r2SCAN ΔSCF on r2SCAN+rVV10 geometries predicts that a surface Al atom (bonded to H and 3 N; 1.9 Å below the adsorbate-free surface's top heavy atom) beside intact adsorbed SiH4 on AlN(0001) slab with three F adatoms per four first-layer Al atoms (areal coverage of 1.00 per square nanometer) (remark: its lab check passed, but had no case like this; the slab has an unscreened polarization field; the slab's own field lowers the top's lines by roughly 0.55 eV against the substrate's; a bond of the surface opens) has an Al 2p3/2 core-level shift with respect to the substrate line of 0.27 eV and an Al 2p3/2 BE shift from the substrate line (initial-state part only) of 0.20 eV.

r2SCAN+rVV10 gives an O atom (in CHO2; bonded to C, and to In of the surface; one of 2 alike) of the adsorbed product of the step OH* + HCOOH → O2CH* + H2O on hydroxylated bixbyite In2O3(111), with 3.4 bridging OH per nm² (coverage 0.56 per nm²) (remark: the product may have lower forms) an oxygen–carbon bond length of 1.25 Å, an adsorbate–substrate bond distance d(O–In) of 2.21 Å and a perpendicular height above the outermost heavy atom of the adsorbate-free substrate of 0.7 Å.